Computed values

Within r2SCAN, the (211) surface of Rh3Pb7 (Im-3m) is found to have an E_ads(H) from r2SCAN of -0.202 eV.
Within r2SCAN, the O14 Ti11 (10-1) surface (C2/m) is found to have an E_ads(H) from r2SCAN of -0.032 eV.
Within r2SCAN, the η-carbide Mo4Ni2C (111) surface is found to have an E_ads(H) from r2SCAN of -0.86 eV.
the orthorhombic Cu2MnGeSe4 (010) surface was studied in r2SCAN, where its E_ads(H) from r2SCAN equals 1.01 eV, its E_ads(N) from r2SCAN equals 2.40 eV and its difference in adsorption energies (H minus N) at the r²SCAN level equals -1.39 eV.